Calculated properties

Si₂N₂O (Cmc2₁, orthorhombic)
functional: DFT-HSE06
calculated band-gap energy: 6.62 eV

Ag₅Cu₃ (P2/m, monoclinic), (001)-plane biaxial strain: +1.6%, cell clamped out of plane
functional: HISS
calculated band-gap energy: 0.00 eV

Ca2In (Cmc21)
functional: DFT-HSE06
calculated band-gap energy: 0.00 eV

La4Zn4Al3In (Pm), -0.75% uniaxial strain along [100]
functional: DFT-HSE06
calculated band-gap energy: 0.00 eV

Mg₅Y₃ (I4/mmm, tetragonal), lattice fixed to that of Mg₅Sc₃
functional: DFT-PBEsol
calculated band-gap energy: 0.00 eV

CuAgZnBr4 (P1), P1 order with 50% unlike pairs
functional: DFT-HSE06
calculated band-gap energy: 2.79 eV

Zr₃TaAl₂C₂ (P3̄m1, trigonal)
functional: AM05
calculated band-gap energy: 0.00 eV

Ta8AlP3 (P422)
functional: DFT-r2SCAN
calculated band-gap energy: 0.00 eV

TiGeSe (P4/nmm), +0.5% uniaxial strain along [100]
functional: DFT-r2SCAN
calculated band-gap energy: 0.00 eV

Zr₃MoCN₃ (P4/mmm, tetragonal)
functional: DFT-HSE06
calculated band-gap energy: 0.00 eV

Ni3Si (Pm-3m)
functional: SCAN
calculated band-gap energy: 0.00 eV
lab value: band gap 0 eV (metallic, no gap)

CrNi₂ (Fmmm, orthorhombic)
functional: DFT-PBEsol
calculated band-gap energy: 0.00 eV

KTlO (C2/m, monoclinic)
functional: evGW@r2SCAN
calculated band-gap energy: 2.44 eV

Y₂TaNbSi₂ (P4̄m2, tetragonal)
functional: DFT-HSE06
calculated band-gap energy: 0.00 eV

Zr₃Co₃Zn₂Hg (Ama2, orthorhombic), ordered Pm structure with 67% unlike-atom pairs
functional: DFT-HSE06
calculated band-gap energy: 0.00 eV

K₂SrCd₂Te₄ (C2/m, monoclinic), -1.6% (010) biaxial strain
functional: DFT-r2SCAN
calculated band-gap energy: 1.64 eV